Simulation summary

Within DFT (r2SCAN), the (110) wolfram surface in Im-3m (slab thickness = 11.2 Å) is found to have a work function of 4.9 eV. Experiment gives it a work function of 5.3 eV (bcc, single crystal, (110) face, thermionic emission).

FeCoTi2 in Fm-3m was studied in DFT (PBEsol), where its density of states within about 0.4 eV of the Fermi level equals 0.752 states/eV per atom, its spin polarisation near the Fermi level equals 30.51 %, its shear modulus (Hill average) equals 77.48 GPa, its Young's modulus (Hill average) equals 205.1 GPa, its largest spin moment on one atom equals 0.709 μB and its energy of mixing from FeTi and CoTi in the Pm-3m structure equals 4.313 meV/atom.

the (110) Mn2AuAl surface in Pmmm (slab thickness = 4.5 Å) was studied in DFT (PBEsol), where its work function equals 4.6 eV.

W2HfTiO8 in Pmmm was studied in AM05, where its density of states within about 0.4 eV of the Fermi level equals 0.466 states/eV per atom.

Bi substituting for Sn in a sheet of SnSe2 (14.3% Bi) was studied in HSE03, where its electron affinity equals 6.1 eV.

The (10-11) surface of Fe2Ni3 in R-3m (4.3 Å film) was studied in MACE-MPA-0 (machine-learned potential), where its surface energy equals 2.1 J/m².

A neutral Ga vacancy (site 2 of 6) in Ga6NP2As3 in Cm (36-atom cell) was studied in DFT (r2SCAN), where its largest shift of a host atom equals 0.368 Å.

Within MACE-MPA-0 (machine-learned potential), the (110) c-boron nitride surface (slab thickness = 7.7 Å) is found to have a surface energy of 2.9 J/m².

Zirconium-site niobium (8-fold site) in Zr3TiO8 in I-42m (1 out of 12) was studied in PET-OMat-S (machine-learned potential), where its substitution energy equals 3.0 eV.

MoSTe in R3m was studied in r²SCAN+D3(BJ), where its computed smallest direct gap equals 1.472 eV.

LaYAl2O6 in P4/mmm was studied in DFT (PBE), where its density equals 5.884 g/cm³, its mean distance to the nearest neighbour equals 2.035 Å, its mean distance from La to its 12 nearest neighbours equals 2.678 Å and its mean distance from Y to its 12 nearest neighbours equals 2.644 Å.

Within r²SCAN+D3(BJ), In4Se3S in C2/m is found to have a formation energy of -0.7 eV per atom.

HfSn3S8 in R-3m was studied in DFT (PBE), where its computed widest gap near the Fermi level equals 0.672 eV and its computed gap between filled and empty levels equals 0.672 eV.

A two-dimensional (2D) nanosheet of germanium(IV) selenide in P-3m1 (2L) was studied in PBE+D3(BJ), where its density of states within about 0.2 eV of the Fermi level equals 0.254 states/eV per atom.

Within DFT (PBEsol), a neutral Ge vacancy (site 5 of 5) in Sn2Ge5Si in P3m1 (under -2.4% of biaxial strain in the (0001) plane, 32-atom cell) is found to have a mean outward shift of the defect site's first shell of neighbours of -0.538 Å and a largest shift of a host atom of 1.921 Å.

Within DFT (r2SCAN), HfZrN2 in P4/mmm is found to have a density of states within about 0.4 eV of the Fermi level of 0.307 states/eV per atom and an energy of mixing from HfN and ZrN in the Fm-3m structure of 1.645 meV/atom.